crystal & symmetry & functional & density of states within about 0.4 eV of the Fermi energy [states/eV per atom] \\
\hline
NbMo4 & P-1 & BLYP & 0.575 \\